r2SCAN+rVV10 predicts that GeSb2O6 in P312 has a formation energy from the elements of -1.58 eV per atom.
HSE06 predicts that SnTe in Pnma has a calculated smallest valence-to-conduction band separation at the same k-point of 0.94 eV and a calculated electronic band gap E_g with SOC included of 0.37 eV. In experiments on SnTe (NaCl type, Fm-3m), the band gap is 0.18 eV (300 K). In experiments on SnTe (rock-salt, Fm-3m), the band gap is 0.3 eV (0 K, direct).
r2SCAN predicts that LiMg3Ga3Te8 in P-4 has a formation energy from the elements of -0.75 eV per atom.
r2SCAN+rVV10 gives KSr2ZrCu3Zn in P3m1 a density of 3.90 g/cc, an energy relative to the most stable decomposition products of 47 meV atom⁻¹, a cohesion energy of 3.20 eV per atom and a DOS at the Fermi level of 0.66 per eV per atom.
derived from HSE06, and from the study of self-trapping (r2SCAN, with the carrier's self-interaction removed), with any spin-orbit correction predicts that Li2Sr4(O2)5 in P21/c has a calculated separation of the self-trapped hole level from the CBM (any SOC correction included in the gap) of 2.13 eV.
r2SCAN gives Cu2HfS3 in P31c a modulus of rigidity (G) of 36 GPa and a Young's modulus of 95 GPa.
r2SCAN gives InGa(PO4)2 in C2/m a formation energy from the elements of -2.27 eV per atom.
r2SCAN+rVV10 gives the (001) facet of Sc5Bi4Te in I4/m an electron work function of 3.87 eV.
r2SCAN gives the (103) facet of Pt3Pb3Bi4 in P4/m a surface energy γ of 0.45 J/m².
r2SCAN predicts that the (110) facet of LiWIn26P26 in F-43m (remark: may be polar) has a surface energy γ of 0.65 J/m².
HSE06 gives SrB3O5F in P21 a calculated band gap of 8.94 eV.
HSE06 gives CaMgTe2 in R-3m a calculated smallest valence-to-conduction band separation at the same k-point of 3.24 eV.